Relaxed structures from a DFT study of interstitial N in Zn2SnO4 (P4122)

They can include metastable forms and reference structures, such as a clean host or a free molecule. Learned potentials proposed many of the starting structures, and made any amorphous part.

A periodic cell (NO160Sn40Zn80, charge +3), relaxed in r2SCAN:
281
Lattice="6.133 12.266 -8.6148 6.133 12.266 8.6148 12.266 -6.133 -8.6148" pbc="T T T"
Zn 16.996 6.128 -15.081
O 18.314 7.697 -15.141
O 16.814 3.199 -12.992
O 16.824 6.073 -12.975
O 16.832 9.349 -13.014
Sn 15.324 4.7 -12.931
O 13.824 6.073 -12.873
Zn 18.384 10.89 -12.92
O 13.851 9.341 -12.847
Zn 16.84 7.7 -11.859
O 15.184 4.549 -10.854
O 15.195 10.696 -10.857
Zn 13.684 0.003 -10.765
Sn 13.67 3.09 -10.801
O 12.306 4.584 -10.849
Zn 13.645 6.15 -10.779
Sn 13.707 9.201 -10.779
Sn 19.823 9.193 -10.757
O 12.328 10.703 -10.829
O 18.464 10.702 -10.834
O 12.344 1.557 -10.709
O 12.327 7.708 -10.725
O 15.202 7.715 -10.693
O 18.456 7.695 -10.721
Zn 19.766 12.268 -10.747
O 18.462 13.839 -10.716
O 21.32 13.842 -10.673
O 15.216 1.588 -10.622
Zn 10.7 4.584 -9.701
Zn 16.84 4.632 -9.739
Zn 10.714 10.676 -9.707
Zn 16.838 10.708 -9.704
O 13.777 3.02 -8.705
O 13.838 6.22 -8.686
O 7.715 9.045 -8.698
O 13.852 9.073 -8.709
O 7.639 12.27 -8.69
O 13.816 12.342 -8.665
O 19.968 12.322 -8.668
O 19.967 15.19 -8.69
Zn 12.235 -4.754 -8.625
O 10.715 0.052 -8.571
O 13.93 0.073 -8.642
Zn 12.232 1.376 -8.644
Sn 15.212 1.608 -8.574
O 10.711 6.192 -8.567
O 16.831 6.189 -8.556
Zn 12.268 7.527 -8.624
Zn 18.398 7.516 -8.613
Sn 9.211 7.561 -8.611
Sn 15.343 7.586 -8.623
O 10.691 12.295 -8.553
O 16.841 12.321 -8.562
Zn 12.256 13.622 -8.622
Zn 18.405 13.638 -8.616
Sn 15.344 13.682 -8.621
Sn 21.461 13.703 -8.598
O 10.688 2.927 -8.548
O 10.694 9.056 -8.533
O 16.836 9.068 -8.535
O 16.802 15.209 -8.528
Zn 13.806 -1.579 -7.554
Zn 7.695 4.565 -7.54
Zn 13.798 4.667 -7.516
Zn 7.669 10.665 -7.525
Zn 13.831 10.702 -7.547
Zn 19.951 10.703 -7.544
Zn 19.956 16.841 -7.541
O 9.333 -4.551 -6.552
O 9.358 1.566 -6.551
O 12.219 1.572 -6.551
O 15.459 13.86 -6.552
Sn 10.821 -3.059 -6.472
Zn 10.892 0.001 -6.464
O 15.464 1.61 -6.539
Sn 10.831 3.072 -6.477
Zn 10.898 6.143 -6.466
O 6.074 7.695 -6.506
O 9.351 7.713 -6.544
O 12.219 7.706 -6.521
O 15.482 7.72 -6.549
O 18.347 7.712 -6.518
Sn 4.698 9.194 -6.452
Sn 10.841 9.199 -6.462
Sn 16.974 9.214 -6.463
Zn 10.902 12.231 -6.486
Zn 17.023 12.26 -6.461
O 9.245 13.779 -6.542
O 18.345 13.819 -6.516
O 21.606 13.837 -6.533
O 12.185 13.926 -6.521
Sn 16.989 15.317 -6.453
Zn 17.04 18.41 -6.463
O 9.342 -1.566 -6.383
O 12.222 -1.569 -6.412
O 9.346 4.561 -6.387
O 12.205 4.572 -6.397
O 15.464 4.569 -6.378
Zn 17.024 6.174 -6.446
O 6.062 10.7 -6.398
O 9.338 10.688 -6.391
O 12.216 10.708 -6.415
O 15.476 10.7 -6.385
O 18.35 10.709 -6.399
Sn 10.661 15.219 -6.437
O 15.49 16.819 -6.393
O 18.339 16.832 -6.401
O 21.6 16.813 -6.377
Zn 7.706 1.539 -5.409
Zn 7.704 7.688 -5.403
Zn 13.833 7.702 -5.39
Zn 7.601 13.795 -5.357
Zn 13.827 13.834 -5.381
Zn 19.965 13.813 -5.39
Zn 19.966 19.956 -5.392
Zn 13.753 1.582 -5.344
O 10.708 -0.053 -4.373
O 4.546 3.194 -4.383
O 10.707 3.21 -4.401
O 16.819 3.196 -4.395
Zn 6.16 4.759 -4.364
O 10.712 6.086 -4.365
O 16.841 6.071 -4.363
O 10.695 9.359 -4.397
O 16.826 9.351 -4.39
O 10.698 12.235 -4.399
O 16.836 12.212 -4.362
O 10.756 15.532 -4.419
O 16.785 15.474 -4.394
O 16.788 18.347 -4.379
Zn 6.15 -1.39 -4.319
Sn 9.201 -1.425 -4.312
O 13.837 -0.055 -4.261
O 7.758 3.192 -4.272
Sn 9.22 4.713 -4.323
Sn 15.331 4.713 -4.292
Zn 12.271 4.764 -4.31
O 4.567 6.066 -4.346
O 7.712 6.084 -4.251
O 13.838 6.082 -4.259
Sn 9.202 10.844 -4.327
Sn 15.33 10.841 -4.315
Zn 6.12 10.892 -4.312
Zn 12.268 10.891 -4.311
Zn 18.396 10.897 -4.299
O 13.829 12.221 -4.266
Sn 9.166 16.954 -4.269
Sn 15.299 16.969 -4.326
Zn 18.377 17.05 -4.314
O 13.745 18.296 -4.328
O 7.7 -0.052 -4.245
O 13.855 3.209 -4.218
O 7.711 9.339 -4.245
O 13.844 9.348 -4.23
O 19.969 9.337 -4.228
O 7.688 12.199 -4.24
O 19.976 12.213 -4.228
O 7.729 15.457 -4.226
O 13.773 15.508 -4.237
O 19.971 15.462 -4.232
O 10.701 18.32 -4.231
Zn 12.218 17.002 -4.067
Zn 4.569 1.508 -3.282
Zn 10.726 1.562 -3.249
Zn 4.588 7.688 -3.229
Zn 10.728 7.707 -3.25
Zn 16.832 7.701 -3.243
Zn 10.719 13.792 -3.204
Zn 16.849 13.824 -3.239
Zn 16.848 19.96 -3.235
Zn 10.712 20.028 -3.135
O 6.247 4.524 -2.313
O 9.071 10.703 -2.257
O 15.178 16.832 -2.256
Zn 7.5 -0.011 -2.155
Sn 7.629 3.025 -2.229
O 2.95 4.511 -2.249
O 15.204 4.549 -2.232
O 9.072 4.556 -2.241
O 12.345 4.575 -2.221
Zn 13.653 6.148 -2.16
Zn 7.505 6.152 -2.184
Sn 7.588 9.215 -2.195
Sn 13.7 9.203 -2.16
Sn 19.814 9.182 -2.164
O 6.195 10.692 -2.21
O 12.327 10.708 -2.222
O 15.193 10.697 -2.245
O 18.489 10.719 -2.184
Zn 7.512 12.268 -2.154
Zn 13.648 12.262 -2.158
O 9.065 16.809 -2.223
O 9.079 1.543 -2.082
O 2.938 1.576 -2.076
O 6.164 1.605 -2.093
Sn 13.705 3.072 -2.142
O 9.069 7.73 -2.095
O 12.324 7.704 -2.098
O 15.193 7.712 -2.078
O 18.45 7.686 -2.108
O 12.332 13.835 -2.104
O 15.206 13.847 -2.076
O 9.072 13.856 -2.08
Sn 13.719 15.319 -2.131
O 12.344 16.825 -2.098
Zn 13.686 18.398 -2.115
O 12.349 19.945 -2.093
O 15.192 19.959 -2.077
Sn 13.708 21.458 -2.15
O 6.185 7.712 -2.029
Zn 4.628 3.958 -1.491
Zn 10.748 4.568 -1.114
Zn 16.845 4.571 -1.06
Zn 10.715 10.723 -1.093
Zn 16.835 10.705 -1.093
Zn 10.69 16.844 -1.019
O 1.582 2.906 -0.086
O 7.73 2.932 -0.139
O 13.832 6.187 -0.059
O 7.706 6.27 -0.083
O 7.764 9.125 -0.102
O 13.845 9.06 -0.092
O 7.703 12.342 -0.071
O 13.839 12.319 -0.063
O 7.714 15.194 -0.084
O 13.855 15.18 -0.072
Sn 3.002 1.332 -0.015
O 10.686 6.175 0.046
Zn 12.285 7.502 -0.001
Sn 9.257 7.612 -0.041
Sn 15.329 7.568 -0.007
Zn 6.261 7.787 0.046
O 10.701 12.327 0.045
Zn 12.276 13.633 0.007
Sn 9.207 13.707 -0.002
Sn 15.338 13.688 0.001
O 13.844 18.456 -0.035
Zn 12.276 19.77 0.017
O 4.482 2.817 0.099
O 16.821 6.189 0.054
O 4.56 9.028 0.088
O 10.723 9.077 0.075
O 16.822 9.063 0.073
O 10.695 15.187 0.089
O 10.699 18.469 0.066
O 10.689 21.321 0.091
O 4.75 6.09 0.249
N 5.498 5.074 0.318
Zn 8.141 4.591 0.75
Zn 13.825 10.7 1.065
Zn 7.73 10.767 1.084
O 5.867 4.809 1.536
O 9.337 7.72 2.038
O 6.06 7.735 2.093
O 12.211 7.696 2.093
Zn 10.894 12.258 2.141
O 9.342 13.835 2.07
O 12.21 13.824 2.1
O 3.254 4.583 2.249
Sn 10.848 9.202 2.153
Sn 4.71 9.286 2.165
O 6.097 10.736 2.199
O 9.349 10.685 2.236
O 12.217 10.699 2.203
Sn 10.835 15.319 2.156
O 9.343 16.814 2.226
O 12.205 16.826 2.202
Zn 10.889 18.399 2.157
Zn 4.633 6.388 2.498
Zn 7.729 7.704 3.233
Zn 7.697 13.82 3.221
O 10.688 9.329 4.218
O 10.71 12.181 4.238
Sn 9.204 10.82 4.305
Zn 6.14 10.899 4.322
Sn 9.191 16.962 4.279
O 7.708 9.33 4.387
O 7.709 12.202 4.359
O 6.182 10.673 6.398
O 9.06 10.683 6.374
Zn 7.483 12.246 6.438

A periodic cell (NO160Sn40Zn80, atomic moments summing to 0.8 μB), relaxed in r2SCAN:
281
Lattice="6.133 12.266 -8.6148 6.133 12.266 8.6148 12.266 -6.133 -8.6148" pbc="T T T"
Zn 17.03 6.136 -15.084
O 18.326 7.725 -15.124
O 16.769 9.426 -13.099
O 16.822 3.196 -13.003
O 16.795 6.051 -13.025
Sn 15.315 4.669 -12.936
O 13.834 6.07 -12.878
O 20.007 9.387 -12.872
Zn 18.391 10.909 -12.926
O 13.844 9.339 -12.844
Zn 16.549 7.74 -12.099
N 18.219 8.036 -11.141
O 15.208 4.554 -10.859
O 15.196 10.682 -10.874
Zn 13.649 0.005 -10.767
Sn 13.709 3.071 -10.761
O 12.329 4.567 -10.824
Zn 13.637 6.131 -10.769
Sn 13.688 9.203 -10.768
Sn 19.861 9.263 -10.773
O 12.321 10.704 -10.818
O 18.478 10.787 -10.825
Zn 19.789 12.307 -10.779
O 12.332 1.572 -10.714
O 15.2 1.579 -10.685
O 12.316 7.701 -10.709
O 15.146 7.689 -10.697
O 21.327 13.846 -10.673
O 18.448 13.85 -10.702
O 18.229 6.959 -10.342
Zn 10.706 4.579 -9.699
Zn 16.872 4.597 -9.689
Zn 10.708 10.707 -9.679
Zn 16.852 10.687 -9.713
O 13.842 0.067 -8.671
O 13.853 2.931 -8.694
O 13.835 6.191 -8.667
O 7.716 9.055 -8.689
O 13.863 9.055 -8.701
O 7.697 12.324 -8.659
O 13.832 12.318 -8.667
O 19.977 12.316 -8.661
O 19.976 15.183 -8.685
Zn 12.269 -4.757 -8.608
O 10.706 0.069 -8.573
Zn 12.274 1.381 -8.617
Sn 15.345 1.438 -8.615
O 10.705 6.19 -8.562
Zn 12.278 7.504 -8.611
Sn 15.354 7.549 -8.619
Sn 9.206 7.561 -8.613
O 10.697 12.324 -8.552
O 16.833 12.306 -8.561
Zn 12.268 13.639 -8.609
Zn 18.402 13.624 -8.612
Sn 15.339 13.685 -8.616
Sn 21.471 13.696 -8.602
O 10.688 2.934 -8.537
O 16.849 9.026 -8.534
O 10.695 9.057 -8.529
O 16.823 15.184 -8.528
O 16.775 6.112 -8.417
Zn 18.468 7.365 -8.384
Zn 13.839 -1.545 -7.537
Zn 7.689 4.57 -7.541
Zn 13.832 4.579 -7.534
Zn 7.686 10.703 -7.535
Zn 13.82 10.697 -7.545
Zn 19.95 10.692 -7.544
Zn 19.952 16.834 -7.541
O 9.338 -4.532 -6.554
O 9.338 1.59 -6.553
Sn 10.825 -3.02 -6.516
Zn 10.897 0.021 -6.469
O 12.212 1.583 -6.522
O 15.477 1.571 -6.542
Sn 10.834 3.078 -6.468
Zn 10.893 6.133 -6.461
O 6.081 7.694 -6.512
O 9.348 7.705 -6.545
O 12.211 7.698 -6.513
O 15.46 7.727 -6.534
Sn 4.715 9.199 -6.453
Sn 10.84 9.197 -6.463
Sn 16.953 9.203 -6.46
Zn 10.886 12.265 -6.455
Zn 17.021 12.259 -6.461
O 9.329 13.842 -6.529
O 12.205 13.826 -6.509
O 15.474 13.835 -6.545
O 18.34 13.821 -6.514
O 21.615 13.838 -6.536
Sn 10.832 15.326 -6.454
Sn 16.968 15.324 -6.46
Zn 17.023 18.387 -6.455
O 9.32 -1.529 -6.423
O 12.213 -1.538 -6.428
O 6.075 4.564 -6.404
O 9.336 4.558 -6.379
O 12.211 4.572 -6.406
Zn 16.963 6.12 -6.384
O 18.328 7.689 -6.422
O 6.084 10.704 -6.384
O 9.34 10.683 -6.383
O 12.208 10.7 -6.406
O 15.467 10.693 -6.378
O 18.34 10.688 -6.407
O 12.211 16.823 -6.403
O 15.473 16.811 -6.376
O 18.341 16.824 -6.403
O 21.599 16.799 -6.389
O 15.45 4.527 -6.34
Zn 7.693 1.57 -5.398
Zn 13.828 1.57 -5.393
Zn 7.702 7.674 -5.394
Zn 13.823 7.685 -5.38
Zn 7.667 13.832 -5.352
Zn 13.829 13.818 -5.391
Zn 19.962 13.811 -5.392
Zn 19.955 19.954 -5.397
O 10.69 -0.031 -4.378
O 4.556 3.202 -4.38
O 10.691 3.211 -4.395
O 16.822 3.196 -4.374
O 4.568 6.066 -4.359
O 10.702 6.071 -4.362
O 10.694 9.336 -4.393
O 16.818 9.342 -4.387
O 10.689 12.199 -4.352
O 16.833 12.204 -4.359
O 10.689 15.473 -4.384
O 16.823 15.466 -4.391
O 10.714 18.346 -4.36
O 16.831 18.332 -4.357
Zn 6.124 -1.378 -4.301
Sn 9.172 -1.39 -4.344
O 7.672 -0.039 -4.255
O 13.84 -0.039 -4.26
Sn 9.202 4.697 -4.308
Sn 15.326 4.681 -4.28
Zn 6.136 4.755 -4.299
Zn 12.267 4.755 -4.306
O 16.825 6.06 -4.325
Sn 9.193 10.818 -4.32
Sn 15.329 10.835 -4.308
Zn 6.122 10.907 -4.255
Zn 12.263 10.89 -4.305
Zn 18.399 10.886 -4.305
O 13.828 12.207 -4.252
O 19.966 12.202 -4.252
Sn 9.208 16.988 -4.323
Zn 12.27 17.017 -4.308
Sn 15.332 16.958 -4.308
Zn 18.396 17.018 -4.305
O 7.712 3.202 -4.224
O 13.836 3.199 -4.203
O 7.704 6.067 -4.247
O 13.835 6.069 -4.244
O 7.732 9.312 -4.232
O 13.841 9.338 -4.223
O 19.979 9.338 -4.209
O 7.702 12.203 -4.203
O 13.845 15.465 -4.226
O 19.966 15.456 -4.223
O 13.835 18.334 -4.249
Zn 4.572 1.553 -3.218
Zn 10.714 1.568 -3.236
Zn 4.582 7.685 -3.227
Zn 10.721 7.689 -3.24
Zn 16.845 7.699 -3.227
Zn 10.694 13.822 -3.231
Zn 16.85 13.825 -3.233
Zn 16.838 19.943 -3.22
Zn 10.711 19.953 -3.219
Sn 7.569 3.047 -2.156
O 6.193 4.542 -2.203
O 9.064 4.538 -2.235
O 2.931 4.555 -2.229
O 12.322 4.574 -2.2
O 15.192 4.551 -2.213
Zn 13.639 6.135 -2.152
Sn 7.582 9.115 -2.173
Sn 13.702 9.198 -2.156
O 6.219 10.587 -2.206
O 9.096 10.624 -2.235
O 12.329 10.699 -2.206
O 15.191 10.69 -2.24
O 18.463 10.704 -2.206
Zn 13.64 12.269 -2.156
Sn 13.699 15.326 -2.158
O 9.092 16.832 -2.235
O 12.333 16.831 -2.207
O 15.194 16.816 -2.239
Zn 13.648 18.396 -2.151
Zn 7.511 -0.006 -2.146
O 2.926 1.576 -2.057
O 6.19 1.554 -2.093
O 9.064 1.565 -2.072
Sn 13.692 3.073 -2.134
Zn 7.524 6.088 -2.13
O 6.198 7.634 -2.098
O 9.085 7.667 -2.063
O 12.326 7.701 -2.098
O 15.194 7.708 -2.071
O 18.461 7.7 -2.095
Sn 19.834 9.203 -2.14
O 9.023 13.81 -2.051
O 12.313 13.835 -2.101
O 15.195 13.843 -2.076
O 12.327 19.959 -2.089
O 15.192 19.97 -2.065
Sn 13.699 21.459 -2.142
Zn 7.684 12.107 -2.046
Zn 4.578 4.57 -1.071
Zn 10.706 4.564 -1.072
Zn 16.846 4.569 -1.064
Zn 10.736 10.692 -1.054
Zn 16.837 10.724 -1.094
Zn 10.733 16.845 -1.065
O 1.577 2.93 -0.072
O 7.715 2.912 -0.083
O 13.832 6.188 -0.052
O 7.723 9.024 -0.086
O 13.839 9.057 -0.087
O 13.833 12.33 -0.065
O 7.678 15.142 -0.082
O 13.84 15.192 -0.087
O 13.838 18.453 -0.051
Sn 3.064 1.433 0.015
O 7.707 6.172 -0.039
Zn 6.141 7.5 0.007
Sn 9.209 7.542 0.014
Zn 12.267 7.506 0
Sn 15.329 7.562 -0.004
O 16.817 9.064 0.05
Zn 12.273 13.644 0.002
Sn 9.217 13.696 0.023
Sn 15.336 13.703 -0.007
Zn 12.274 19.77 0.008
O 4.555 2.922 0.091
O 4.573 6.188 0.054
O 10.71 6.178 0.064
O 16.834 6.193 0.059
O 10.691 9.047 0.098
O 4.567 9.058 0.093
O 7.791 12.252 0.051
O 10.719 12.323 0.058
O 10.681 15.198 0.091
O 10.707 18.456 0.063
O 10.697 21.323 0.092
Zn 7.691 4.553 1.079
Zn 7.705 10.621 1.134
Zn 13.809 10.71 1.061
Zn 4.767 6.131 2.147
O 6.08 7.699 2.107
O 9.344 7.7 2.083
O 12.208 7.687 2.102
O 9.342 13.846 2.09
O 12.204 13.831 2.099
O 3.225 4.567 2.225
Sn 4.697 9.195 2.164
Sn 10.84 9.186 2.17
O 6.074 10.691 2.238
O 12.206 10.694 2.212
Zn 10.889 12.26 2.163
Sn 10.836 15.333 2.167
O 9.332 16.811 2.24
Zn 10.89 18.397 2.161
O 9.352 10.667 2.265
Zn 7.694 7.682 3.236
Zn 7.712 13.816 3.28
O 10.699 9.328 4.24
Sn 9.207 10.818 4.33
Zn 6.136 10.877 4.323
O 10.695 12.204 4.262
Sn 9.201 16.962 4.314
O 7.718 9.327 4.404
O 7.706 12.191 4.383
O 6.195 10.694 6.42
O 9.062 10.681 6.395
Zn 7.51 12.263 6.474

A periodic cell (NO160Sn40Zn80, charge +2, atomic moments summing to 0.8 μB), relaxed in r2SCAN:
281
Lattice="6.133 12.266 -8.6148 6.133 12.266 8.6148 12.266 -6.133 -8.6148" pbc="T T T"
Zn 17 6.127 -15.079
O 18.319 7.695 -15.139
O 16.809 3.197 -12.992
O 16.821 6.072 -12.975
O 16.83 9.346 -13.013
Sn 15.321 4.698 -12.926
O 13.819 6.069 -12.872
Zn 18.386 10.892 -12.922
O 13.851 9.335 -12.849
O 19.989 9.32 -12.844
Zn 16.842 7.698 -11.857
O 15.184 4.549 -10.852
O 15.194 10.689 -10.859
Zn 13.678 -0.001 -10.763
Sn 13.683 3.077 -10.786
O 12.31 4.571 -10.843
Zn 13.641 6.137 -10.774
Sn 13.706 9.192 -10.782
Sn 19.827 9.193 -10.766
O 12.328 10.69 -10.835
O 18.465 10.701 -10.833
Zn 19.772 12.267 -10.76
O 12.34 1.557 -10.712
O 12.324 7.699 -10.724
O 15.199 7.709 -10.692
O 18.458 7.696 -10.721
O 18.461 13.834 -10.717
O 21.318 13.847 -10.675
O 15.218 1.581 -10.628
Zn 10.701 4.58 -9.703
Zn 16.835 4.61 -9.716
Zn 10.717 10.655 -9.709
Zn 16.837 10.712 -9.705
O 13.802 2.986 -8.699
O 13.835 6.21 -8.681
O 7.712 9.039 -8.695
O 13.846 9.067 -8.71
O 7.628 12.26 -8.682
O 13.819 12.329 -8.67
O 19.964 12.322 -8.673
O 19.963 15.191 -8.69
Zn 12.237 -4.752 -8.622
O 10.715 0.053 -8.571
O 13.903 0.068 -8.65
Zn 12.248 1.374 -8.634
Sn 15.258 1.553 -8.57
O 10.707 6.184 -8.566
O 16.829 6.195 -8.555
Zn 12.266 7.515 -8.621
Zn 18.396 7.515 -8.613
Sn 9.206 7.553 -8.61
Sn 15.338 7.58 -8.622
O 16.834 12.322 -8.561
Zn 12.243 13.584 -8.638
Zn 18.397 13.639 -8.616
Sn 15.333 13.686 -8.62
Sn 21.456 13.704 -8.601
O 10.69 2.928 -8.547
O 10.693 9.039 -8.533
O 16.829 9.07 -8.537
O 10.683 12.241 -8.543
O 16.806 15.199 -8.532
Zn 13.802 -1.582 -7.557
Zn 7.694 4.563 -7.54
Zn 13.804 4.635 -7.525
Zn 7.665 10.658 -7.519
Zn 13.823 10.698 -7.546
Zn 19.949 10.703 -7.546
Zn 19.948 16.84 -7.539
O 9.334 -4.553 -6.55
O 9.357 1.567 -6.553
O 15.454 13.854 -6.55
Sn 10.824 -3.063 -6.469
Zn 10.893 0.001 -6.464
O 12.215 1.573 -6.541
O 15.464 1.637 -6.517
Sn 10.832 3.073 -6.475
Zn 10.898 6.143 -6.463
O 6.07 7.695 -6.506
O 9.347 7.71 -6.543
O 12.212 7.709 -6.52
O 15.474 7.727 -6.548
O 18.343 7.719 -6.518
Sn 10.835 9.204 -6.465
Sn 16.97 9.219 -6.466
Zn 10.902 12.261 -6.467
Zn 17.023 12.266 -6.461
O 9.278 13.802 -6.545
O 18.337 13.829 -6.514
O 21.6 13.835 -6.534
O 12.191 13.921 -6.52
Sn 10.707 15.284 -6.513
Sn 16.966 15.325 -6.462
Zn 17.029 18.409 -6.466
O 9.341 -1.57 -6.385
O 12.213 -1.569 -6.412
O 9.345 4.562 -6.388
O 12.205 4.573 -6.402
O 15.455 4.592 -6.366
Zn 17.008 6.187 -6.437
Sn 4.691 9.191 -6.449
O 6.057 10.695 -6.394
O 9.33 10.684 -6.386
O 12.21 10.711 -6.411
O 15.471 10.702 -6.383
O 18.347 10.712 -6.402
O 15.445 16.811 -6.399
O 18.324 16.834 -6.403
O 21.592 16.811 -6.375
Zn 7.704 1.538 -5.409
Zn 13.775 1.583 -5.357
Zn 7.7 7.688 -5.397
Zn 13.825 7.703 -5.388
Zn 7.635 13.797 -5.379
Zn 13.815 13.831 -5.383
Zn 19.957 13.815 -5.387
Zn 19.964 19.952 -5.392
O 10.76 15.542 -4.459
O 10.705 -0.056 -4.372
O 4.542 3.188 -4.391
O 10.706 3.21 -4.402
O 16.809 3.221 -4.383
Zn 6.159 4.754 -4.363
O 4.566 6.062 -4.352
O 10.708 6.085 -4.367
O 16.831 6.083 -4.352
O 10.694 9.357 -4.397
O 16.823 9.354 -4.393
O 10.698 12.23 -4.389
O 16.835 12.212 -4.361
O 16.781 15.477 -4.399
O 16.786 18.345 -4.379
Zn 6.146 -1.389 -4.319
Sn 9.201 -1.431 -4.314
O 7.701 -0.06 -4.256
O 13.835 -0.053 -4.262
O 7.76 3.186 -4.274
Sn 9.216 4.711 -4.32
Sn 15.321 4.724 -4.285
Zn 12.265 4.762 -4.308
O 7.71 6.082 -4.252
O 13.825 6.089 -4.251
Sn 9.198 10.841 -4.323
Sn 15.328 10.842 -4.313
Zn 6.12 10.892 -4.306
Zn 12.265 10.889 -4.309
Zn 18.396 10.894 -4.298
O 13.827 12.22 -4.261
Sn 9.163 16.95 -4.302
Sn 15.293 16.969 -4.33
Zn 18.376 17.04 -4.311
O 13.74 18.296 -4.32
O 13.846 3.215 -4.214
O 7.708 9.341 -4.241
O 13.843 9.348 -4.228
O 19.968 9.334 -4.227
O 7.688 12.201 -4.246
O 19.974 12.208 -4.231
O 13.771 15.506 -4.235
O 19.97 15.461 -4.226
O 10.695 18.325 -4.249
Zn 12.207 16.997 -4.079
Zn 4.566 1.515 -3.271
Zn 10.724 1.563 -3.248
Zn 4.59 7.684 -3.226
Zn 10.723 7.705 -3.248
Zn 16.826 7.71 -3.235
Zn 10.722 13.818 -3.235
Zn 16.85 13.828 -3.241
Zn 10.704 20.031 -3.155
Zn 16.845 19.958 -3.235
O 2.947 4.51 -2.25
O 6.245 4.509 -2.324
O 9.064 10.701 -2.255
O 15.177 16.833 -2.256
Zn 7.504 -0.019 -2.162
Sn 7.621 3.017 -2.225
O 9.069 4.55 -2.246
O 12.327 4.574 -2.211
O 15.191 4.555 -2.224
Zn 7.493 6.135 -2.165
Zn 13.638 6.142 -2.151
Sn 7.579 9.207 -2.187
Sn 13.698 9.204 -2.159
Sn 19.821 9.175 -2.16
O 6.189 10.693 -2.207
O 12.325 10.708 -2.219
O 15.193 10.696 -2.243
O 18.487 10.708 -2.187
Zn 7.508 12.264 -2.156
Zn 13.643 12.264 -2.158
O 9.07 16.807 -2.244
O 2.918 1.545 -2.083
O 9.081 1.541 -2.082
O 6.182 1.571 -2.119
Sn 13.694 3.074 -2.142
O 9.073 7.731 -2.093
O 12.322 7.706 -2.098
O 15.188 7.714 -2.073
O 18.443 7.688 -2.104
O 12.329 13.841 -2.11
O 15.205 13.849 -2.078
O 9.078 13.858 -2.088
Sn 13.719 15.322 -2.132
O 12.339 16.826 -2.105
Zn 13.669 18.403 -2.125
O 12.339 19.952 -2.095
O 15.187 19.957 -2.076
Sn 13.705 21.463 -2.145
O 6.19 7.708 -2.049
Zn 4.619 4.044 -1.408
Zn 10.719 4.574 -1.094
Zn 16.837 4.574 -1.061
Zn 10.708 10.719 -1.093
Zn 16.838 10.705 -1.091
Zn 10.683 16.843 -1.026
O 1.589 2.894 -0.088
O 7.72 2.923 -0.139
O 13.829 6.189 -0.054
O 7.712 6.27 -0.083
O 7.76 9.12 -0.096
O 13.843 9.062 -0.09
O 7.702 12.34 -0.07
O 13.84 12.321 -0.065
O 7.716 15.195 -0.09
O 13.855 15.179 -0.074
Sn 3.01 1.301 -0.013
O 4.509 2.711 0.046
Zn 12.282 7.508 0.002
Sn 9.252 7.601 -0.037
Sn 15.326 7.567 -0.005
O 10.702 12.326 0.043
Zn 12.274 13.633 0.002
Sn 9.207 13.704 -0.01
Sn 15.342 13.689 -0.002
O 13.835 18.453 -0.039
Zn 12.268 19.771 0.015
O 10.701 6.185 0.051
O 16.819 6.189 0.057
Zn 6.26 7.757 0.073
O 4.55 9.066 0.102
O 10.717 9.077 0.078
O 16.819 9.063 0.075
O 10.694 15.186 0.086
O 10.693 18.468 0.063
O 10.684 21.322 0.092
N 5.22 5.131 0.223
O 4.731 6.359 0.336
Zn 7.927 4.592 0.852
Zn 13.823 10.702 1.066
Zn 7.713 10.758 1.09
O 5.798 4.76 1.443
O 9.342 7.717 2.047
O 12.21 7.697 2.097
Zn 10.89 12.257 2.141
O 9.339 13.833 2.063
O 12.209 13.822 2.095
O 3.208 4.578 2.235
O 6.088 7.798 2.16
Sn 10.845 9.202 2.154
Sn 4.7 9.302 2.168
O 9.344 10.684 2.238
O 12.214 10.7 2.203
O 6.085 10.762 2.209
Sn 10.832 15.317 2.153
O 9.339 16.813 2.224
O 12.203 16.823 2.199
Zn 10.885 18.396 2.156
Zn 4.696 6.398 2.482
Zn 7.696 13.82 3.219
Zn 7.737 7.717 3.25
O 10.686 9.329 4.22
O 10.707 12.184 4.237
Sn 9.203 10.825 4.309
Zn 6.131 10.906 4.323
Sn 9.191 16.957 4.281
O 7.712 9.34 4.4
O 7.704 12.204 4.356
O 6.178 10.678 6.404
O 9.061 10.68 6.378
Zn 7.48 12.249 6.437
